Simulation summary

## Zn2SnO4 (space group P4122, no. 91), As_i defect
HSE06 results
remark: a lower state may be missing; the guest may have taken a host atom's site; this method missed its lab check
highest thermodynamically stable charge state: 5 e

## MoC (space group P-6m2, no. 187), dissolved V, element-rich limits at μ_i = μ_i(pure element) or where a vacancy formation energy reaches zero, other compounds neglected
PBEsol on r²SCAN geometries results
remark: not checked against measurements
equilibrium activation energy for diffusion by the interstitial mechanism, relative to its most stable site (Mo-rich limit): 7.87 eV
equilibrium activation energy for diffusion by the interstitial mechanism, relative to its most stable site (C-rich limit): 8.32 eV

## the reaction Rh(acac)(cod)* → Rh(cyclo[CH2CH2CHCHCH2CHCHCH])(acac)* + H* on Rh(111) precovered with 5.1 O per nm², 1.57 nm² cell, acac: acetylacetonate, cod: 1,5-cyclooctadiene
harmonic transition-state theory on optB88-vdW//rev-vdW-DF2 results
remark: the same calculation in rev-vdW-DF2 missed its lab check on clean surfaces' barriers; may be too fast, as any rise to the separated fragments isn't counted
200 °C forward rate constant, log10(k/s⁻¹): 2.4
300 °C forward rate constant, log10(k/s⁻¹): 4.2
400 °C forward rate constant, log10(k/s⁻¹): 5.4

## reaction Al(Me-amd)I2* → Al(Me-amd)I* + I* on Al-terminated NiAl(100), Me-amd: N,N'-dimethylacetamidinate
optB88-vdW//rev-vdW-DF2 results
remark: the same calculation in rev-vdW-DF2 missed its lab check; close to its periodic image, so may depend on the cell's size; no saddle was found on the path
top of the proposed energy profile, with the gas-phase reactant as the zero of energy: -3.62 eV

## amorphous In-Zn oxide (In:Zn = 5:1), In atom (bonded to 4 O and 1 H; to 5 O without the defect; 2.01 Å from the defect) at an O vacancy with one H 3.4 Å away (charge -1; as H on metal; the missing O was bonded to 3 In and 1 Zn; the metals nearest to the vacant site are In at 1.7 Å, In at 2.0 Å, In at 2.4 Å, In at 2.5 Å and Zn at 3.7 Å)
r2SCAN results
remark: not checked against measurements; a learned potential made the glass; the structure isn't a minimum in HSE06; it may ionize in a larger cell; metals trap two of the electrons, and in HSE06 such forms are almost never as stable as charge +1; without the cell's charged background, about 0.2 eV higher per unit of positive charge; with the core hole its sign may differ
initial-state In 1s core-level binding energy shift relative to the In average in the defect-free film: 0.60 eV
change in the atom's initial-state In 1s binding energy on introducing the defect: 0.40 eV

## Mo(C6H6)(CO)3 adsorbed on Mo(110) precovered with 11.4 H per nm², 1.75 nm² cell
optB88-vdW//rev-vdW-DF2 results
remark: the same calculation in rev-vdW-DF2 missed its lab check on clean surfaces
ΔE_ads (negative for stable adsorption): -4.23 eV

## α-cristobalite SiO2(101) with 4.9 single silanols per nm², band of the O-H stretch of weakly hydrogen-bonded OH bonded to Si (one mode per cell) at the reacting site before the step O-MoCl4* + N2H4 → O-MoCl3(NHNH2)* + HCl (earlier: MoCl5 binds at O-H and loses Cl as HCl), 1.6 nm² cell
PBEsol results
average length of the bonds undergoing the stretching vibration: 0.984 Å

## CO2 adsorbed at the fluorinated (10-10) face of wurtzite ZnO, 11.9 F per square nanometre, molecularly adsorbed at 0.75 per nm²
r²SCAN+rVV10 results
remark: the surface is metastable, as it has a lower form
surface preparation energy (distortion to the adsorption geometry): 0.10 eV
adsorbate deformation energy: 0.01 eV
E_int between the deformed adsorbate and surface: -0.50 eV
ΔE_c,nl on adsorption (nonlocal dispersion term): -0.18 eV
change in zero-point energy upon adsorption: 0.02 eV
highest harmonic wavenumber of the adsorbate: 2409 cm^-1

## intermediate in the aqueous cleavage of the Si-Si bond of Si(SiH3)F2-SiH3 (a cluster model of silicon) by OH⁻, 4 further explicit waters, etchant at 1 mol/L, associative path; at this point: adduct
ωB97M-V/SMD//B3LYP-D4 results
Si(central)–Si(leaving) Wiberg index: 0.90
IAO net charge q(Si) of the central atom: 1.19 e
partial charge on the leaving silicon from intrinsic atomic orbital analysis: 0.28 e
WBI(Si–O, new bond): 0.70

## Ge(111) with a full top-site H termination (one H per top Ge atom) after adsorbing 9.6 H per nm², removal of one surface atom as GeH2(g), 1.25 nm² surface cell
RPBE//r²SCAN+rVV10 results
remark: not checked against measurements; a rebuilt layer, which a real surface needn't reach; an upper bound
removal energy at the easiest site found, with any ligands taken from the surface: 1.72 eV

## Ta(110) with 0.8 F per nm² on its terrace, etch step *TaO + *F → TaOF(g) (the Ta is an adatom, and takes F from the terrace), 1.23 nm² cell
RPBE//r²SCAN+rVV10 results
remark: not checked against measurements
E_des of the gaseous product: 4.32 eV
desorption energy of the gaseous product from its lowest adsorbed form found: 4.70 eV

## the reaction SiHI2* → SiHI* + I* on Co/Si-terminated CoSi2(110)
r²SCAN+rVV10//rev-vdW-DF2 results
remark: not checked against measurements
reaction energy relative to isolated adsorbed species, without coadsorbate interactions: -0.37 eV

## MgZn3Se4 (space group P-43m), Re on Mg's site, an ordered alloy
HSE06 results
PL FWHM (300 K, electron capture, initial charge +2): 0.28 eV

## the gas-phase dissociative electron attachment e⁻ + InMe2(NEtMe) → InMe2 + NEtMe⁻
CCSD(T)//ωB97X-D3(BJ) results
remark: not checked against measurements
thermodynamic threshold energy at 0 K: 2.17 eV

## zirconium substituted on the hafnium site at the 180° domain wall on (010) in ferroelectric Pca2_1 Hf0.5Zr0.5O2, tetragonal pattern preserved, polar layers aligned, layered cation ordering alternating along c, charge state 0, defect at (0, 0, 0) in the nonpolar parent cell, one defect per 53 Å² of wall area, wall motion with O remaining inside its cation tetrahedron
LDA on r²SCAN+rVV10 geometries results
remark: not checked against measurements; may be far too low, as this method favours a form midway through the step
barrier to the wall stepping through the defect in the more favourable direction: 0.052 eV
harder-direction activation barrier for a domain-wall step across the defect: 0.084 eV
activation energy for motion of an equal area of pristine domain wall: 0.080 eV

## adsorbate-free Si(001)-(2x1), band of the Si-H stretch of SiH3 bonded to C (the higher in wavenumber of 2 such; one mode per cell) at the reacting site after the step SiH4(g) → SiH3* + H* (at the two atoms of one dimer (bare Si and bare C)), cell area 2.4 nm²
rev-vdW-DF2 results
remark: not checked against measurements; another conformer than in r2SCAN+rVV10; the product may have lower forms
IR intensity per cell with the field normal to the surface: 0.0 km/mol

## unmodified platinum (111), ordered monolayer of the carboxylic acid C8H8O2 (R-COOH → RCOO* + ½ H2, R = benzyl), 3.75 molecules/nm², 1 per cell
r²SCAN+rVV10 on rev-vdW-DF2 geometries results
remark: not checked against measurements
reaction energy per molecule relative to the uncoated surface and gas-phase molecules (negative = favorable): -1.06 eV
substrate workfunction (WF) before SAM deposition: 5.85 eV

## TiTaN2 (space group I41/amd), added Si atom, an ordered alloy, having taken the site of one N, which it pushed off
r2SCAN results
net Bader charge of silicon: -0.19 e
magnetic moment on the Si atom: 0 μB
V_rel: 24.3 Å³
shortest Si-N interatomic distance: 1.69 Å

## GaAs, migration of the vanadium interstitial, path: the lowest for long-range travel, charge +2
HSE06 results
activation barrier for hopping: 1.46 eV

## orthorhombic (Pca2_1) Hf0.5Zr0.5O2(001) ferroelectric capacitor with Ti(0001) electrodes at zero bias, 8 cation planes thick, ordered alloy, hcp Ti strained to fit the film, abrupt single-domain model, polarization counted from cubic fluorite, polarized from bottom to top, with one O moved from the film's outermost layer into the electrode at the top interface, one per 79 Å², neutral cell
LDA on r²SCAN+rVV10 geometries results
remark: the same calculation in r2SCAN+rVV10 missed its lab check; the film became distorted at an interface
O transfer energy from the film into the electrode: -0.94 eV

## gaseous Zr(NCO)(NMe2)3, name: tris(dimethylamido)(isocyanato)zirconium
binary-encounter-Bethe (BEB) theory on Hartree-Fock orbitals with an ωB97M-V threshold results
remark: not checked against measurements
electron-impact TICS at 70 eV: 31.3 Å²
electron-impact TICS at 100 eV: 30.9 Å²
electron-impact TICS at 200 eV: 25.0 Å²
electron-impact TICS at 500 eV: 14.9 Å²
electron-impact TICS at 1000 eV: 9.06 Å²

## InGaZnO4 (space group P2/m), N on O's site next to interstitial H, with its cations ordered, on the O site with 2 Ga + 2 Zn neighbours at a mean 2.03 Å, net spin 1 μB at charge +3 and 0 μB at charge +2, in a metastable form at charge +2
HISS results
remark: one charge is never the lowest (negative U); the pair isn't bound at some charges; such barriers missed their lab check, and real ones can be far lower
classical e⁻ capture barrier (CCD curve crossing, q_initial = +3): 0.12 eV
E_b (Marcus), electron capture, q = +3: 0.13 eV
classical barrier for hole capture at charge state +2 (configuration-coordinate diagram): 0.00 eV
Marcus activation energy for hole capture by the defect in charge state +2: 0.00 eV

## In-Ga-Zn oxide (amorphous, 3:1:1 metal atomic ratio), Zn atom (bonded to 4 O at 1.95 to 2.07 Å), melt-quench model no. 5, without defects
HSE06 on r²SCAN geometries results
remark: such values missed their lab check; a learned potential made the glass; the sign means little, as η is near 1
⁶⁷Zn C_Q: -18.0 MHz

## hydroxylated (001)-oriented monoclinic HfO2 surface with 7.6 × 10¹⁴ bridging OH/cm², band of the Mo-O stretch of O bonded to Mo (one mode per cell) at the reacting site before the step O-H* + O-MoO2Cl* → (O)2MoO2* + HCl (earlier: MoO2Cl2 binds at O-H and loses Cl as HCl), cell area 1.1 nm²
rev-vdW-DF2 results
remark: not checked against measurements
IR intensity per cell with the field normal to the surface: 69 km/mol

## the reaction H2* → 2 H* on Ru(0001) precovered with 0.6 cymene per nm², 1.59 nm² cell, cymene: p-cymene
rev-vdW-DF2 results
remark: this method missed its lab check on clean surfaces' barriers; any barrier to entering the layer is left out
apparent activation barrier, referenced to the gas-phase reactant: -0.47 eV

## gaseous CHFI2, name: fluorodiiodomethane
binary-encounter-Bethe (BEB) theory on G0W0 levels//ωB97X-D3(BJ) results
remark: not checked against measurements
E(σ_max) for electron-impact ionization: 63 eV

## gaseous InMe(OtBu), name: (tert-butoxo)(methyl)indium
binary-encounter-Bethe (BEB) theory on G0W0 levels//ωB97X-D3(BJ) results
remark: not checked against measurements
electron-impact TICS at 8 eV: 0.0751 Å²
electron-impact TICS at 10 eV: 0.476 Å²
electron-impact TICS at 12 eV: 1.25 Å²
electron-impact TICS at 15 eV: 3.45 Å²
electron-impact TICS at 20 eV: 8.23 Å²
electron-impact TICS at 30 eV: 15.0 Å²

## individual Zn atom on the (211) surface of W
transition-state theory on PBEsol results
remark: the same calculation in r2SCAN+rVV10 missed its lab check on barriers
jump rate per path in the next-easiest direction after the easiest at 25 °C: 0.00012 s⁻¹
jump rate per path in the next-easiest direction after the easiest at 100 °C: 0.25 s⁻¹
jump rate per path in the next-easiest direction after the easiest at 250 °C: 1600 s⁻¹
jump rate per path in the next-easiest direction after the easiest at 400 °C: 200000 s⁻¹

## HfO2 on Si(001), Si atom (bonded to 1 O at 1.72 Å and 2 Si at 2.40 to 2.42 Å; 2.1 Å from the defect's centre; 0.3 Å into the Si from the interface) at an O vacancy with added 2 H (charge +2; 1.4 Å into the amorphous HfO2 from the interface) in a stack
PBEsol ΔSCF on HSE06 geometries results
remark: atoms' shifts narrowly missed their lab check; one small model of the interface; the passivant doesn't stay bonded at the defect; the frozen core made Si's shifts 12% too large in test molecules
change in the same atom's Si 2p binding energy on introducing the defect: -0.49 eV
Si 2p initial-state shift referenced to the same atom without the defect: -0.04 eV
screening part of the defect-induced Si 2p core-level shift (same atom, with vs. without the defect): -0.45 eV

## Ta4N5 (space group I4/m, no. 87), Be_Ta defect, element-rich limits at μ_i = μ_i(pure element) or where a vacancy formation energy reaches zero, other compounds neglected
r2SCAN results
remark: not checked against measurements
defect formation energy of dissolved Be, Ta-rich chemical potentials, bulk Be reference: 1.17 eV
defect formation energy of dissolved Be, N-rich chemical potentials, bulk Be reference: -0.79 eV

## orthorhombic (Pca2_1) Hf0.5Zr0.5O2(001) ferroelectric capacitor with Ta-terminated TaC(111) electrodes at zero bias, t_FE = 8 cation layers, ordered cations, B1-TaC strained to the FE lattice, abrupt monodomain model, P vs. cubic fluorite
r²SCAN+rVV10 results
remark: this method missed its lab check; includes any change in the interface's bonding
change in electron barrier height on polarisation reversal (pointing away from the electrode minus towards it): -0.76 eV
screening length λ_eff: -0.054 Å

## CuCl(110), reaction Cu(NH3)* + NH3(g) → Cu(NH3)2* at a top Cu atom (originally bonded to 3 Cl), 1.60 nm² cell
HSE06-D3(BJ)//r²SCAN+rVV10 results
remark: not checked against measurements; a state is an ion pair, not a neutral adsorbed molecule; the whole slab distorted, so it may not be the real surface
ΔE_rxn for the ligand-uptake step: -0.91 eV